Computed values

[r2SCAN] α-Al2O3, Ga_{Al}-Ge_{Al} associate, charge +1 (remark: such values missed their lab check, which had only other elements): initial-state Al 2p binding-energy shift from the perfect crystal (mean over 5 atoms 2.9 Å from the defect's centre) = 0.43 eV
[r2SCAN] w-AlN, Ge_{Al}-S_{N} associate, charge 0 (remark: such values missed their lab check, which had only other elements): initial-state Al 2p binding-energy shift from the perfect crystal (one atom 3.0 Å from the defect's centre, the lower in value of 2 sorts there) = 0.08 eV, initial-state Al 2p binding-energy shift from the perfect crystal (mean over 3 atoms 3.0 Å from the defect's centre, the higher in value of 2 sorts there) = 0.35 eV, initial-state Al 2p binding-energy shift from the perfect crystal (mean over 2 atoms 3.4 Å from the defect's centre) = 0.04 eV, initial-state Al 2p binding-energy shift from the perfect crystal (mean over 2 atoms 3.5 Å from the defect's centre) = -0.10 eV